Within DFT-PBEsol, cubic indium digermanate (+3.6% biaxial strain parallel to (001)) (remark: doubtful) is found to have a hole mass (harmonic mean over directions) of 1.153 m_e.
SrVBi2 in I4/mmm (-1% biaxial strain in the (001) plane) was studied in DFT-PBEsol, where its density of states within about 0.2 eV of the Fermi level equals 0.628 states/eV per atom, its spin polarisation near the Fermi level equals 35.79 %, its largest spin moment on one atom equals 2.458 μB, its energy relative to the unstrained cell equals 1.484 meV/atom and its mean in-plane stress, positive in tension equals -0.699 GPa.
face-centered cubic gold was studied in DFT-PBEsol, where its density of states within about 0.2 eV of the Fermi level equals 0.284 states/eV per atom and its mean Fermi velocity equals 13.35 10⁵ m/s.
Within DFT-r2SCAN, HfWTi₂Si₄ in Pm is found to have a density of states within about 0.2 eV of the Fermi level of 0.479 states/eV per atom.
InBP₂ in R3m (-1.5% biaxial strain parallel to (101̄0)) was studied in DFT (LDA), where its calculated band gap equals 0.00 eV.
PdPt₃Ge₄ in Pm was studied in PET-OMat-S (machine-learned potential) (remark: without LO-TO splitting), where its highest zone-center phonon frequency equals 237 cm-1.
Within optB88-vdW, β′-MgAg is found to have a density of states within about 0.2 eV of the Fermi level of 0.278 states/eV per atom and a mean Fermi velocity of 13.59 10⁵ m/s.
Within DFT-r2SCAN, AlCoO₃ in Pm3̄m is found to have a net magnetic moment of 0.00 μB/atom.
Within HSEsol, Y₄P₂S₃ in P6̄m2 (remark: doubtful: the step to a band edge, which was taken from another method's bands, may not hold here) is found to have a calculated band gap of 0.00 eV.
ordered MgSn₀.₅Si₀.₅N₂ in I4̄ (-1.5% biaxial strain parallel to (100)) was studied in MACE-MPA-0+D3(BJ) (machine-learned potential), where its volume equals 12.1 Å³/atom.
Within HSEsol, Cd₄Hg₂SeS₅ in P3m1 (+4.5% biaxial strain parallel to (112̄0)) (remark: doubtful: it includes the strain energy of another functional's geometry) is found to have an energy relative to the unstrained cell of 33.75 meV/atom.
Within DFT-PBEsol, Co₃ZnF₈ in P2/m is found to have a net magnetic moment of 0.75 μB/atom.
PbSiS₄ in I4̄ (pressure: 3 GPa) was studied in DFT-PBEsol, where its mean electron effective mass equals 0.36 m_e.
Within LDA (VWN), TiVS₃Se in P3m1 (keeping the TiMoS₃Se lattice) is found to have a net magnetic moment of 0.06 μB/atom.
TiMo₃CN₃ in P3m1 (-1.6% biaxial strain parallel to (0001)) was studied in PET-OMAD-S (machine-learned potential), where its volume equals 9.6 Å³/atom.
Within DFT (LDA), CuGaF₂Cl₂ in P4mm (remark: doubtful; without LO-TO splitting) is found to have a highest zone-center phonon frequency of 609 cm-1.